- Co8Rh15S32V (R-3m, rhombohedral): r²SCAN bulk modulus B 104 GPa
- FeReZr (Amm2, orthorhombic): r²SCAN bulk modulus B 191 GPa
- Ir3Mg2Ti (P-3m1, trigonal): r²SCAN bulk modulus B 194 GPa
- Ni2Si2Th (P4/nmm, tetragonal): r²SCAN bulk modulus B 162 GPa
- O32Sr23YbZr4 (Cmmm, orthorhombic): r²SCAN bulk modulus B 93 GPa
- CO2 (R-3c): r²SCAN bulk modulus B 7 GPa [experiment: CO2 (I, Pa-3): bulk modulus = 6 GPa (high-pressure phase, zero-pressure value)]
- UPt2Si (Cmcm): r²SCAN bulk modulus B 174 GPa
- Bi5Se5S2 (C2/m): r²SCAN bulk modulus B 30 GPa